Simulation summary

crystal, space group, method, result
Sn2NpCl8, C2/m, r2SCAN+rVV10, μ_0M_s 0.11 T
Ga5Ni3Ca2, Ibam, DFT-r2SCAN, μ_0M_s 0.007 T; spin polarisation P(E_F) 3 %
CrNa2RbH6, Pnnm, DFT-r2SCAN, μ_0M_s 0.26 T
Nb3CrSe6, P1, DFT-r2SCAN, μ_0M_s 0.17 T
YbO3H3, R-3, DFT-r2SCAN, μ_0M_s 0.17 T
LaNi4Au, P-6m2, DFT-r2SCAN, μ_0M_s 0.16 T; spin polarisation P(E_F) -53 %
UTlNa2Cl6, R3, r2SCAN+U, μ_0M_s 0.12 T
AgBa6Si2, Immm, DFT-r2SCAN, μ_0M_s 0.006 T; spin polarisation P(E_F) -24 %